First-principles data

When the etch step (*O)SiF3 + HF(g) + NH3(g) → *OH + NH3(g) + SiF4(g) (HF breaking the last Si-O back bond, with NH3 as the proton's relay; once the site has reacted with 2 HF) on SiO2(101) (α-cristobalite, 4.9 F/nm²) (1.63 nm² supercell) is calculated with r2SCAN+rVV10, the interatomic distance between the newly bonded O and H atoms in the product is 0.97 angstrom.
We ran LAK on r2SCAN geometries on an O atom (bonded to 2 Ga and 1 Zn; 3.18 Å from the defect) at an O vacancy (charge 0; the missing O was bonded to 3 Ga; nearest metals Ga at 1.6 Å, Ga at 1.7 Å, Ga at 2.4 Å, Ga at 2.8 Å and Ga at 3.2 Å) in amorphous In-Ga-Zn oxide (In:Ga:Zn = 1:4:1) (remark: such values missed their lab check; a learned potential made the glass) and found that its ¹⁷O NMR quadrupolar coupling parameter C_Q is 4.47 MHz.